{"compound": "CsMg₄P₂As", "space_group": "P4/mmm", "method": "hybrid DFT (HSE06)", "calculated minimum direct band gap [eV]": 2.123}